Computed values

tetragonal Y4AsTe3 [I4/mmm] by r²SCAN+rVV10 → Im ε_inter at ħω = 3 eV 4.6, Im ε_inter at ħω = 5 eV 9.3
cubic Ra2LiAtO6 [Fm-3m] by r2SCAN meta-GGA → enthalpy of formation -1.79 eV per atom
Nb2V5W4 [P-1] by r2SCAN meta-GGA → plasma frequency ωp 5.44 eV, rms band velocity at the Fermi level 4.14 ×10⁵ m/s, resistivity–mean free path product (ρλ) 7.83 ×10⁻¹⁶ Ω m², minimum plasma energy ħω_p 5.00 eV, maximum plasma energy ħω_p 5.82 eV, product of resistivity and electron mean free path along the most favourable axis 6.64 ×10⁻¹⁶ Ω m²
cubic Cr4MnCuSe8 [F-43m] by r2SCAN meta-GGA → average net Bader charge per Cu atom 0.50 e, average net Bader charge per Mn atom 1.15 e, average net Bader charge per Cr atom 1.25 e, average net Bader charge per Se atom -0.83 e
RbZnO [Immm] by r²SCAN+rVV10 → Zn–O nearest-neighbor distance 1.94 angstrom, Rb–O nearest-neighbor distance 2.82 angstrom
monoclinic AuBa2Si2 [C2/m] by r2SCAN meta-GGA → R(450 nm) 41 %, R(550 nm) 40 %, R(633 nm) 43 %, R(650 nm) 43 %
rhombohedral Bi3AsTe3S3 [R3m] by r²SCAN+rVV10 → Bi–S nearest-neighbor distance 2.76 angstrom, As–S nearest-neighbor distance 2.83 angstrom, As–Te nearest-neighbor distance 2.83 angstrom, Bi–Te nearest-neighbor distance 2.99 angstrom
monoclinic Au6Ag2Mn [C2/m] by r2SCAN meta-GGA → B0 135 GPa
cubic Cr2Al3Y3O12 [Ia-3d] by r²SCAN+U → mean Bader basin volume V_Bader of Y 11.8 Å3, mean Bader basin volume V_Bader of Al 3.6 Å3, mean Bader basin volume V_Bader of Cr 7.7 Å3, mean Bader basin volume V_Bader of O 13.5 Å3
orthorhombic Zn4CuNiLa2 [Amm2] by r2SCAN meta-GGA → enthalpy of formation -0.36 eV per atom
tetragonal Pr4Na5Si4O16F [I-4] by r2SCAN meta-GGA → basal-plane hole effective mass 28 m_e, hole effective mass along c 6.8 m_e
tetragonal Pd14ZrSc [P4/mmm] by r2SCAN meta-GGA → plasma frequency ωp 3.65 eV, rms band velocity at the Fermi level 3.01 ×10⁵ m/s, resistivity–mean free path product (ρλ) 13.9 ×10⁻¹⁶ Ω m², minimum plasma energy ħω_p 3.37 eV, maximum plasma energy ħω_p 3.78 eV, product of resistivity and electron mean free path along the most favourable axis 13.4 ×10⁻¹⁶ Ω m²
tetragonal AgKO [I4/mmm] by r2SCAN meta-GGA → elastic shear modulus 14.0 GPa, E 36.9 GPa, ν 0.32, ρ 4.11 g/cm³, bulk modulus B 33.3 GPa, universal anisotropy index A^U 0.98; vs experiment: AgKO (tetragonal, I-4): density 4.04 g/cm³ (X-ray density)
trigonal Ni2TlS3 [P-3m1] by r2SCAN meta-GGA → energy above the hull (EAH) 0.0 meV atom⁻¹, cohesive energy 3.86 eV per atom, ρ 5.99 g/cm³, formation energy per atom including spin-orbit coupling -0.469 eV per atom
monoclinic C4H4N4O2Zn [P21/c] by r²SCAN+rVV10 → ∂Eg/∂p -189 meV/GPa, calculated volume deformation potential of the band gap aV 3.22 eV, calculated direct-gap volume deformation potential aV 3.22 eV, bulk modulus B 17.1 GPa
orthorhombic BiSrK [Pnma] by r²SCAN+rVV10 → energy separation between the two highest valence bands 0.00 eV